Computed values

r²SCAN+rVV10 run on Fr2Mg2S3 (C2/m) finished: electric field gradient Vzz at Fr = -23.8 ×10²¹ V/m², francium electric field gradient (EFG) asymmetry parameter = 0.61, electric field gradient Vzz at Mg = 0.88 ×10²¹ V/m², magnesium electric field gradient (EFG) asymmetry parameter = 0.99, modulus of the magnesium nuclear quadrupole coupling e²Qq/h = 4.23 MHz, frequency of the uppermost Mg NQR line = 1.12 MHz
DFT (r2SCAN) run on CoC4N6 (Pnnm) finished: electric field gradient Vzz at Co = 12.7 ×10²¹ V/m², cobalt electric field gradient (EFG) asymmetry parameter = 0.81, modulus of the cobalt nuclear quadrupole coupling e²Qq/h = 129 MHz, frequency of the uppermost Co NQR line = 25.7 MHz, electric field gradient Vzz at C = -2.43 ×10²¹ V/m², carbon electric field gradient (EFG) asymmetry parameter = 0.05
DFT (r2SCAN) run on Ce4Fe3B6 (R-3m) finished: electric field gradient Vzz at B = 0.52 ×10²¹ V/m², boron electric field gradient (EFG) asymmetry parameter = 0.11, modulus of the boron nuclear quadrupole coupling e²Qq/h = 0.514 MHz, frequency of the uppermost B NQR line = 0.258 MHz
DFT (r2SCAN) run on CuGa12Al6 (R-3) finished: electric field gradient Vzz at Cu = -0.24 ×10²¹ V/m², copper electric field gradient (EFG) asymmetry parameter = 0.00, modulus of the copper nuclear quadrupole coupling e²Qq/h = 1.25 MHz, frequency of the uppermost Cu NQR line = 0.627 MHz, electric field gradient Vzz at Al = -1.08 ×10²¹ V/m², aluminum electric field gradient (EFG) asymmetry parameter = 0.68
DFT (r2SCAN) run on K2ZrV2O8 (P-3) finished: electric field gradient Vzz at K = -2.65 ×10²¹ V/m², potassium electric field gradient (EFG) asymmetry parameter = 0.00, modulus of the potassium nuclear quadrupole coupling e²Qq/h = 3.87 MHz, frequency of the uppermost K NQR line = 1.93 MHz, electric field gradient Vzz at Zr = -0.73 ×10²¹ V/m², zirconium electric field gradient (EFG) asymmetry parameter = 0.00
DFT (r2SCAN) run on CaYMgAg (P4mm) finished: electric field gradient Vzz at Mg = 0.33 ×10²¹ V/m², magnesium electric field gradient (EFG) asymmetry parameter = 0.00, modulus of the magnesium nuclear quadrupole coupling e²Qq/h = 1.58 MHz, frequency of the uppermost Mg NQR line = 0.474 MHz, electric field gradient Vzz at Ag = -2.97 ×10²¹ V/m², silver electric field gradient (EFG) asymmetry parameter = 0.00
DFT (r2SCAN) run on Ti4CrIr3 (P4/mmm) finished: electric field gradient Vzz at Cr = 4.47 ×10²¹ V/m², chromium electric field gradient (EFG) asymmetry parameter = 0.00, modulus of the chromium nuclear quadrupole coupling e²Qq/h = 16.2 MHz, frequency of the uppermost Cr NQR line = 8.10 MHz
DFT (r2SCAN) run on Zr3Ir2CuZnGa2 (Amm2) finished: electric field gradient Vzz at Cu = 3.64 ×10²¹ V/m², copper electric field gradient (EFG) asymmetry parameter = 0.35, modulus of the copper nuclear quadrupole coupling e²Qq/h = 19.4 MHz, frequency of the uppermost Cu NQR line = 9.87 MHz, electric field gradient Vzz at Zn = -3.05 ×10²¹ V/m², zinc electric field gradient (EFG) asymmetry parameter = 0.78
r²SCAN+rVV10 run on NaGaCl3 (P21/c) finished: electric field gradient Vzz at Na = -0.29 ×10²¹ V/m², sodium electric field gradient (EFG) asymmetry parameter = 0.70, modulus of the sodium nuclear quadrupole coupling e²Qq/h = 0.732 MHz, frequency of the uppermost Na NQR line = 0.394 MHz, electric field gradient Vzz at Ga = -9.73 ×10²¹ V/m², gallium electric field gradient (EFG) asymmetry parameter = 0.23
DFT (r2SCAN) run on NiRhSi2 (P4mm) finished: electric field gradient Vzz at Ni = -1.12 ×10²¹ V/m², nickel electric field gradient (EFG) asymmetry parameter = 0.00, modulus of the nickel nuclear quadrupole coupling e²Qq/h = 4.38 MHz, frequency of the uppermost Ni NQR line = 2.19 MHz, electric field gradient Vzz at Rh = -4.38 ×10²¹ V/m², rhodium electric field gradient (EFG) asymmetry parameter = 0.00
r²SCAN+U+rVV10 run on RbLiFe2Cl8 (C2/m) finished: electric field gradient Vzz at Rb = -4.27 ×10²¹ V/m², rubidium electric field gradient (EFG) asymmetry parameter = 0.61, modulus of the rubidium nuclear quadrupole coupling e²Qq/h = 13.8 MHz, frequency of the uppermost Rb NQR line = 7.31 MHz, electric field gradient Vzz at Li = 0.037 ×10²¹ V/m², lithium electric field gradient (EFG) asymmetry parameter = 0.98
DFT (r2SCAN) run on BaMg2RhIn (P4/mmm) finished: electric field gradient Vzz at Ba = 0.15 ×10²¹ V/m², barium electric field gradient (EFG) asymmetry parameter = 0.00, modulus of the barium nuclear quadrupole coupling e²Qq/h = 0.859 MHz, frequency of the uppermost Ba NQR line = 0.429 MHz, electric field gradient Vzz at Mg = -3.51 ×10²¹ V/m², magnesium electric field gradient (EFG) asymmetry parameter = 0.19
DFT (r2SCAN) run on Zn2As2O7 (C2/m) finished: electric field gradient Vzz at Zn = 5.50 ×10²¹ V/m², zinc electric field gradient (EFG) asymmetry parameter = 0.20, modulus of the zinc nuclear quadrupole coupling e²Qq/h = 16.2 MHz, frequency of the uppermost Zn NQR line = 4.83 MHz, electric field gradient Vzz at As = 15.7 ×10²¹ V/m², arsenic electric field gradient (EFG) asymmetry parameter = 0.05
DFT (r2SCAN) run on VMnRuGa (P4mm) finished: electric field gradient Vzz at Ga = -4.18 ×10²¹ V/m², gallium electric field gradient (EFG) asymmetry parameter = 0.00, modulus of the gallium nuclear quadrupole coupling e²Qq/h = 17.3 MHz, frequency of the uppermost Ga NQR line = 8.64 MHz
r²SCAN+rVV10 run on Rb2CaCd2S4 (C2/m) finished: electric field gradient Vzz at Rb = -1.31 ×10²¹ V/m², rubidium electric field gradient (EFG) asymmetry parameter = 0.11, modulus of the rubidium nuclear quadrupole coupling e²Qq/h = 4.22 MHz, frequency of the uppermost Rb NQR line = 2.12 MHz, electric field gradient Vzz at Ca = 4.01 ×10²¹ V/m², calcium electric field gradient (EFG) asymmetry parameter = 0.25
DFT (r2SCAN) run on Zr2BiP (P63/mmc) finished: electric field gradient Vzz at Zr = -1.41 ×10²¹ V/m², zirconium electric field gradient (EFG) asymmetry parameter = 0.00, modulus of the zirconium nuclear quadrupole coupling e²Qq/h = 6.01 MHz, frequency of the uppermost Zr NQR line = 1.80 MHz, electric field gradient Vzz at Bi = -16.2 ×10²¹ V/m², bismuth electric field gradient (EFG) asymmetry parameter = 0.00
r²SCAN+U run on TlSr2MnO5 (P4/mmm) finished: electric field gradient Vzz at Mn = 3.39 ×10²¹ V/m², manganese electric field gradient (EFG) asymmetry parameter = 0.00, modulus of the manganese nuclear quadrupole coupling e²Qq/h = 27.1 MHz, frequency of the uppermost Mn NQR line = 8.12 MHz
DFT (r2SCAN) run on Sc6NiAl2 (P-62m) finished: electric field gradient Vzz at Ni = 8.15 ×10²¹ V/m², nickel electric field gradient (EFG) asymmetry parameter = 0.00, modulus of the nickel nuclear quadrupole coupling e²Qq/h = 31.9 MHz, frequency of the uppermost Ni NQR line = 16.0 MHz, electric field gradient Vzz at Al = 3.30 ×10²¹ V/m², aluminum electric field gradient (EFG) asymmetry parameter = 0.00
DFT (r2SCAN) run on EuNi2SiP (I4mm) finished: electric field gradient Vzz at Eu = -1.84 ×10²¹ V/m², europium electric field gradient (EFG) asymmetry parameter = 0.17, modulus of the europium nuclear quadrupole coupling e²Qq/h = 40.1 MHz, frequency of the uppermost Eu NQR line = 12.0 MHz, electric field gradient Vzz at Ni = -1.07 ×10²¹ V/m², nickel electric field gradient (EFG) asymmetry parameter = 0.04
DFT (r2SCAN) run on Y4CoSe3 (P2/c) finished: electric field gradient Vzz at Co = -0.53 ×10²¹ V/m², cobalt electric field gradient (EFG) asymmetry parameter = 0.89, modulus of the cobalt nuclear quadrupole coupling e²Qq/h = 5.39 MHz, frequency of the uppermost Co NQR line = 1.06 MHz
r²SCAN+rVV10 run on Mg2In3Bi4 (C2/m) finished: electric field gradient Vzz at Mg = 1.07 ×10²¹ V/m², magnesium electric field gradient (EFG) asymmetry parameter = 0.79, modulus of the magnesium nuclear quadrupole coupling e²Qq/h = 5.16 MHz, frequency of the uppermost Mg NQR line = 1.41 MHz
r²SCAN+U run on NiGa2TeO6 (C2/c) finished: electric field gradient Vzz at Ni = 3.88 ×10²¹ V/m², nickel electric field gradient (EFG) asymmetry parameter = 0.03, modulus of the nickel nuclear quadrupole coupling e²Qq/h = 15.2 MHz, frequency of the uppermost Ni NQR line = 7.59 MHz, electric field gradient Vzz at Ga = 4.48 ×10²¹ V/m², gallium electric field gradient (EFG) asymmetry parameter = 0.72
DFT (r2SCAN) run on ScCo2Zn10 (Cmcm) finished: electric field gradient Vzz at Sc = 1.32 ×10²¹ V/m², scandium electric field gradient (EFG) asymmetry parameter = 0.31, modulus of the scandium nuclear quadrupole coupling e²Qq/h = 7.03 MHz, frequency of the uppermost Sc NQR line = 1.49 MHz, electric field gradient Vzz at Co = 2.64 ×10²¹ V/m², cobalt electric field gradient (EFG) asymmetry parameter = 0.86
DFT (r2SCAN) run on Sr2CuO2I (R-3m) finished: electric field gradient Vzz at Sr = 9.97 ×10²¹ V/m², strontium electric field gradient (EFG) asymmetry parameter = 0.00, modulus of the strontium nuclear quadrupole coupling e²Qq/h = 73.5 MHz, frequency of the uppermost Sr NQR line = 12.3 MHz, electric field gradient Vzz at Cu = -10.2 ×10²¹ V/m², copper electric field gradient (EFG) asymmetry parameter = 0.00